Calculations on tetragonal Ir1 Ni2 Pt1 W2 (space group P4mm, tetragonal) (on the lattice of W2CoPtNi2) with HLE17 yield a calculated E_gap of 0.00 eV. Calculations on CuInSb (space group I4mm) with sX-LDA yield a calculated E_gap of 0.00 eV. With SCAN, we obtain for trigonal Ba1 O6 P1 W1 (space group P312, trigonal) a calculated E_gap of 0.00 eV. With HSE, we obtain for NbNi2Al8 (space group Immm) (+4.5% biaxial strain in the (100) plane) a calculated E_gap of 0.00 eV. With DFT-LDA, we obtain for trigonal Hf4 Se7 Te1 (space group P3m1, trigonal) (-3% biaxial strain in the (0001) plane) a calculated E_gap of 0.00 eV. With HSE, we obtain for LiSe (space group Cmce) a calculated E_gap of 2.07 eV. Calculations on C22H12S2 (space group P21) with M06-SX yield a calculated E_gap of 2.33 eV. With HSE, we obtain for monoclinic La1 Sb6 Y5 (space group C2/m, monoclinic) a calculated E_gap of 0.00 eV.